## purple plague (Al2Au) (Fm-3m)
vdW-DF-C09 results
density of states N(E) averaged over approximately EF ± 0.4 eV: 0.293 states/eV per atom

## Co2La9Sn3 (P-3m1), neutral vacancy on the Sn sublattice (site 1 of 2), 28-atom host supercell
DFT (r2SCAN) results
density of states N(E) averaged over approximately EF ± 0.4 eV: 0.992 states/eV per atom

## Ba3ScTa2O9 (P-3m1)
DFT (r2SCAN) results
density of states N(E) averaged over approximately EF ± 0.4 eV: 0.196 states/eV per atom

## Ca3Cu8Ga3 (P-1)
DFT (r2SCAN) results
density of states N(E) averaged over approximately EF ± 0.4 eV: 0.396 states/eV per atom

## CuInSn2 (P4/mmm), substitutional Ga impurity at the In site, doped with 12.5% gallium
OFR2 results
remark: doubtful: the k-mesh, or the interpolation on it, may be too coarse
density of states N(E) averaged over approximately EF ± 0.4 eV: 0.388 states/eV per atom

## LaCr4Se8 (R-3m), V substituting for Cr (site 2 of 2), 1 in 8
DFT-PBEsol results
density of states N(E) averaged over approximately EF ± 0.4 eV: 0.353 states/eV per atom
electron spin polarization in an energy window around EF: 81.32 %
net μ_spin per cell: 21.02 μ_B
largest single-site spin moment (m_max): 2.811 μ_B

## Fe3Si (Fm-3m), substitutional Mo impurity at the Fe site (next to 4 Fe and 4 Si), doped with 4.17% molybdenum
DFT-PBEsol results
density of states N(E) averaged over approximately EF ± 0.4 eV: 0.870 states/eV per atom
electron spin polarization in an energy window around EF: 16.92 %
net μ_spin per cell: 34.58 μ_B
largest single-site spin moment (m_max): 2.486 μ_B

## BaGa (P6_3/mmc), neutral vacancy on the Ga sublattice, 24-atom host supercell
HSEsol results
remark: doubtful
density of states N(E) averaged over approximately EF ± 0.4 eV: 0.665 states/eV per atom

## 2H-NbS2 (P6_3/mmc)
GFN1-xTB (tight binding) results
remark: doubtful: it relaxed to a cell whose proportions differ from the given one's by over 8%
density of states N(E) averaged over approximately EF ± 0.4 eV: 1.016 states/eV per atom

## CrGa3Rh4 (R-3m)
DFT-PBEsol results
density of states N(E) averaged over approximately EF ± 0.4 eV: 0.551 states/eV per atom
electron spin polarization in an energy window around EF: 56.76 %
largest single-site spin moment (m_max): 2.777 μ_B

## Ga2NiPtSr (P4/nmm)
hybrid DFT (HSE06) results
density of states N(E) averaged over approximately EF ± 0.4 eV: 0.398 states/eV per atom

## La2Rh4Si3Ti (C222), substitutional Pb impurity at the Si site (4-fold site), site fraction 1/9
hybrid DFT (HSE06) results
density of states N(E) averaged over approximately EF ± 0.4 eV: 0.465 states/eV per atom

## Ca2GaPd6 (C2/m), substitutional Cu impurity at the Pd site (11-fold site), site fraction 1/24
hybrid DFT (HSE06) results
density of states N(E) averaged over approximately EF ± 0.4 eV: 0.262 states/eV per atom

## N2NbTa (P-62m), neutral vacancy on the Ta sublattice (site 1 of 2), 36-atom host supercell
DFT (r2SCAN) results
density of states N(E) averaged over approximately EF ± 0.4 eV: 0.189 states/eV per atom

## CoMnSi2 (C2/m)
DFT (r2SCAN) results
density of states N(E) averaged over approximately EF ± 0.4 eV: 0.267 states/eV per atom
isotropic shear modulus μ (Hill approximation): 125.2 GPa
Young's modulus (Voigt–Reuss–Hill average): 322.1 GPa
νH: 0.286
longitudinal sound speed in the polycrystalline material: 7.826 km s⁻¹
isotropic aggregate VS: 4.281 km s⁻¹

## AuCa2Mg (P4/mmm), neutral vacancy on the Ca sublattice, 32-atom host supercell
DFT (r2SCAN) results
density of states N(E) averaged over approximately EF ± 0.4 eV: 0.670 states/eV per atom